Simulation summary

[vdW-DF-cx] Nb1 Se4 W1 (P-6m2), point defect Sb(Nb), substituted fraction x = 1/4: density of states within about 0.4 eV of the Fermi level = 0.288 states/eV per atom
[r²SCAN] Fe2 Ni1 W2 (Cmmm): density of states within about 0.4 eV of the Fermi level = 0.937 states/eV per atom
[LDA] Ca1 In2 Si2 (P4mm), point defect Pb(In) (site 1 of 2), with 25% lead: density of states within about 0.4 eV of the Fermi level = 0.227 states/eV per atom
[SCAN] Li3Ga2 (R-3m), neutral Li-on-Ga antisite, 35-atom cell: density of states within about 0.4 eV of the Fermi level = 0.207 states/eV per atom
[WC] Fe1 Ni3 (Cmmm): density of states within about 0.4 eV of the Fermi level = 1.021 states/eV per atom, spin polarisation near the Fermi level = -62.72 %, largest spin moment on one atom = 2.685 μB [experiment: Fe1 Ni3 (Pm-3m): ordered moment 3 μB (for Fe, ordered alloy, approximate value, neutron scattering)]
[PBEsol] RuCuAl4 (I422), Ag substituting for Ru, 1 in 4: density of states within about 0.4 eV of the Fermi level = 0.443 states/eV per atom
[GFN1-xTB (tight binding)] Se8 Ti5 Tl1 (C2/m), point defect Tl(i)^{0}, simulation box of 28 atoms (remark: doubtful: it relaxed to a cell whose proportions differ from the given one's by over 8%): density of states within about 0.4 eV of the Fermi level = 1.742 states/eV per atom
[GFN1-xTB (tight binding)] C5 Si4 Ta1 (P3m1), point defect In(Si) (site 4 of 4), substituted fraction x = 1/28: density of states within about 0.4 eV of the Fermi level = 0.232 states/eV per atom
[PBEsol] Hf1 Mo2 V1 (P2/m), point defect Ta(V), with 25% tantalum: density of states within about 0.4 eV of the Fermi level = 1.004 states/eV per atom
[PBEsol] B1 TaC: density of states within about 0.4 eV of the Fermi level = 0.313 states/eV per atom
[PBEsol] Fe2 Ni1 Pd1 (P4/mmm): density of states within about 0.4 eV of the Fermi level = 0.751 states/eV per atom, spin polarisation near the Fermi level = -43.61 %, largest spin moment on one atom = 2.745 μB
[rev-vdW-DF2] Pt2 S2 Se1 Te1 (P3m1): density of states within about 0.4 eV of the Fermi level = 0.260 states/eV per atom
[WC] Pd1 Pt3 (Pm-3m) (remark: doubtful): density of states within about 0.4 eV of the Fermi level = 1.511 states/eV per atom, energy of mixing from Pt and Pd in the Fm-3m structure = -23.21 meV/atom
[PBEsol] HfNbCN (R3m), W substituting for Nb, 1 in 7: density of states within about 0.4 eV of the Fermi level = 0.316 states/eV per atom
[PBEsol] Al1 Cu1 (P21/m), point defect Vac(Al)^{0} (10-fold site), simulation box of 32 atoms: density of states within about 0.4 eV of the Fermi level = 0.254 states/eV per atom
[PBE+D3(BJ)] Nb1 Se3 Te1 W1 (P3m1), point defect Vac(Se)^{0} (site 2 of 3), simulation box of 24 atoms (remark: doubtful): density of states within about 0.4 eV of the Fermi level = 0.346 states/eV per atom
[r²SCAN] α-La3Al11, point defect Hf(La) (site 1 of 2), with 16.7% hafnium: density of states within about 0.4 eV of the Fermi level = 0.373 states/eV per atom
[PBEsol] La1 Ru2 Si2 (I4/mmm): density of states within about 0.4 eV of the Fermi level = 0.487 states/eV per atom
[r²SCAN] C2 Hf1 Ta1 (R-3m), point defect W(Ta), with 14.3% tungsten: density of states within about 0.4 eV of the Fermi level = 0.268 states/eV per atom
[r2SCAN+rVV10] WC-type NbN (P-6m2), neutral Nb vacancy, 36-atom cell (remark: doubtful): density of states within about 0.4 eV of the Fermi level = 0.172 states/eV per atom
[r²SCAN] fcc Ru: density of states within about 0.4 eV of the Fermi level = 0.991 states/eV per atom
[PBEsol] Pb2 Pd1 (I4/mcm), point defect Pt(Pd), with 12.5% platinum: density of states within about 0.4 eV of the Fermi level = 0.452 states/eV per atom
[PBEsol] B2 Co3 Ni1 (Cmmm), point defect Fe(Co) (site 3 of 3), substituted fraction x = 1/18: density of states within about 0.4 eV of the Fermi level = 0.946 states/eV per atom, spin polarisation near the Fermi level = -40.10 %, net spin moment of the cell = 17.37 μB, largest spin moment on one atom = 1.898 μB
[SCAN] Al4 N3 P1 (P3m1): density of states within about 0.4 eV of the Fermi level = 0.050 states/eV per atom
[LAK] cubic V3Si: density of states within about 0.4 eV of the Fermi level = 1.148 states/eV per atom
[r²SCAN] ScZn12 (C2/m), neutral Zn vacancy (14-fold site), 26-atom cell: density of states within about 0.4 eV of the Fermi level = 0.276 states/eV per atom
[PBE] Al1 Ni1 (R-3m), point defect Ni(Al)^{0}, 32-atom supercell under +1.6% (0001) biaxial strain ({111} of the parent cubic lattice): density of states within about 0.4 eV of the Fermi level = 0.566 states/eV per atom
[PBE] Ge1 La1 Ru3 Si1 (P-6c2), point defect As(Ge), with 25% arsenic (remark: doubtful: the cell's symmetry or starting geometry may have kept it from a lower structure): density of states within about 0.4 eV of the Fermi level = 0.817 states/eV per atom
[PBE] Al2 Mo1 (P4/mmm), point defect Vac(Mo)^{0}, simulation box of 36 atoms: density of states within about 0.4 eV of the Fermi level = 0.492 states/eV per atom
[r²SCAN] TiPd3Si3Ge (Pm): density of states within about 0.4 eV of the Fermi level = 0.448 states/eV per atom
[PBEsol] Cs1 Mn2 P2 (I4/mmm), point defect Vac(Cs)^{0}, simulation box of 25 atoms (remark: doubtful: the run may have ended in a false, metastable or unconverged electronic or spin state): density of states within about 0.4 eV of the Fermi level = 0.698 states/eV per atom, spin polarisation near the Fermi level = -63.21 %, net spin moment of the cell = 18.18 μB, largest spin moment on one atom = 1.720 μB
[PBEsol] Mg3La (Fm-3m): density of states within about 0.4 eV of the Fermi level = 0.495 states/eV per atom, shear modulus (Hill average) = 27.61 GPa, Young's modulus (Hill average) = 67.26 GPa, elastic constant C11 = 62.49 GPa, elastic constant C12 = 28.42 GPa, elastic constant C44 = 38.15 GPa